First-principles data

C2 N1 Zr3 (10-10) surface in P-3m1, trigonal, t_film = 8.5 Å by MACE-MPA-0 (machine-learned potential) => surface energy γ 3.4 J/m²
Al6 Ir5 Rh1 (010) surface in Cmmm, orthorhombic, t_film = 6.3 Å by GGA-PBEsol => surface energy γ 2.2 J/m²
La3Pt2Si4 in C2/m, (001) surface, 8.3 Å film by GGA-PBEsol => surface energy γ 1.2 J/m²
WCo2Al in P4/mmm, (110) surface, 3.8 Å film by r²SCAN => surface energy γ 3.0 J/m²
Bi1 C2 Sn1 Y4 (11-20) surface in P-6m2, hexagonal, t_film = 7.2 Å by HSE (remark: doubtful: it includes the strain energy of another functional's geometry) => surface energy γ 1.1 J/m²
La2 N3 O1 Ta1 (100) surface in Immm, orthorhombic, t_film = 9.9 Å by HISS (remark: doubtful: it includes the strain energy of another functional's geometry) => surface energy γ 1.5 J/m²
In1 P1 S1 Zn1 (11-20) surface in R3m, rhombohedral, t_film = 8.0 Å by PET-MAD-S 1.6 (machine-learned potential) => surface energy γ 0.6 J/m²
C5 O1 Zr6 (010) surface in C2/m, monoclinic, t_film = 9.9 Å by r²SCAN => surface energy γ 3.9 J/m²
Cl2 Cu1 F1 Rb1 (100) surface in I4/mcm, tetragonal, t_film = 3.6 Å by PET-MAD-S 1.6 (machine-learned potential) => surface energy γ 0.3 J/m²
Ga2 Pd6 Sc1 (010) surface in C2/m, monoclinic, t_film = 9.0 Å by rev-vdW-DF2 (remark: doubtful: it includes the strain energy of another functional's geometry) => surface energy γ 1.3 J/m²
Ag3 Ge1 Si2 Y3 (10-10) surface in P-62m, hexagonal, t_film = 18.1 Å by MS-PBEl (remark: doubtful: it includes the strain energy of another functional's geometry) => surface energy γ 1.5 J/m²
Ag1 In1 Te3 Zr1 (010) surface in P21/m, monoclinic, t_film = 4.1 Å by GGA-PBEsol => surface energy γ 0.3 J/m²
sodium peroxide (110) surface in Cmce, orthorhombic, t_film = 10.7 Å by HSE => surface energy γ 0.6 J/m²
cesium metavanadate (010) surface in Pbcm, orthorhombic, t_film = 18.2 Å by DFT-LDA => surface energy γ 0.3 J/m²
B19′ TiPd (010) surface, t_film = 9.0 Å by MS-PBEl (remark: doubtful: it includes the strain energy of another functional's geometry) => surface energy γ 1.9 J/m²
Ba1 N3 V1 (100) surface in Cmcm, orthorhombic, t_film = 8.5 Å by r²SCAN (remark: doubtful: it includes the strain energy of another functional's geometry) => surface energy γ 1.3 J/m²
As2 Pd4 Sc1 (001) surface in P42/mnm, tetragonal, t_film = 6.0 Å by HSE (remark: doubtful: it includes the strain energy of another functional's geometry) => surface energy γ 1.2 J/m²
C1 Sc3 (11-20) surface in R-3m, rhombohedral, t_film = 6.5 Å by MACE-MPA-0 (machine-learned potential) => surface energy γ 1.3 J/m²
Pd3 Ti1 (100) surface in I4/mmm, tetragonal, t_film = 9.7 Å by r²SCAN => surface energy γ 2.0 J/m²
AgTeI in C2/m, (010) surface, 10.5 Å film by HISS+SOC (remark: doubtful: it includes the strain energy of another functional's geometry) => surface energy γ 0.4 J/m²
silver antimony sulfide (100) surface in Pnma, orthorhombic, t_film = 6.2 Å by r²SCAN => surface energy γ 0.4 J/m²
Cu1 La1 Ni1 Si2 (100) surface in P4/nmm, tetragonal, t_film = 6.1 Å by r2SCAN+rVV10 => surface energy γ 1.7 J/m²
Bi2 Ga1 Hf3 Zr3 (10-10) surface in P-62m, hexagonal, t_film = 6.6 Å by GGA-PBEsol => surface energy γ 1.5 J/m²
La1 N2 O1 Ta1 (010) surface in P21/m, monoclinic, t_film = 3.9 Å by MACE-MPA-0 (machine-learned potential) => surface energy γ 0.8 J/m²